Calculated properties

Fe4Si3Ge5 [C2]; DFT (LDA) (remark: doubtful: the gap is so narrow that the bands may be crossed or inverted); calculated smallest direct gap: 0.131 eV
tetragonal Cu2InGaS4 [I-42m, tetragonal], at 6 GPa; DFT-HSE06; calculated smallest direct gap: 1.735 eV; hole mass (harmonic mean over directions): 0.428 m_e
monoclinic PdSiS2Te [C2/m, monoclinic]; DFT-r2SCAN; calculated smallest direct gap: 1.379 eV
orthorhombic carbon bisulfide (CS2) [Cmce, orthorhombic]; mTASK; calculated smallest direct gap: 4.490 eV
monoclinic PbSbSe2I [C2/m, monoclinic], at 4.5 GPa; TASK; calculated smallest direct gap: 1.717 eV
monoclinic C8H2Cl4O4 [C2/m, monoclinic], at 1.5 GPa; DD-r2SCANH; calculated smallest direct gap: 5.967 eV
orthorhombic Cu2SnSe2Te [Imm2, orthorhombic], keeping the Cu2SnS2Te lattice; DFT-HSE06; calculated smallest direct gap: 0.761 eV
rhombohedral Bi2SbGaS6 [R3m, rhombohedral], at 6 GPa; TPSSh; calculated smallest direct gap: 0.777 eV